Compound	Space group	Theory	Result
Sr$_{2}$YCu$_{2}$MnO$_{7}$	#46	r²SCAN+U	site moments (Mn) 3.22 μB
Y$_{6}$Pd$_{2}$S	#14	r2SCAN	formation energy -0.91 eV/atom